DFT results

## Sc2Si3 (scandium silicide) [Cmcm], (131) slab
PET-MAD results
MLIP molecular adsorption energy of N2 (MLIP-relaxed structures): -0.68 eV

## Ce2Ta2C3 (cerium tantalum carbide) [C2/m], (001) slab
r2SCAN meta-GGA results
work function Φ: 2.34 eV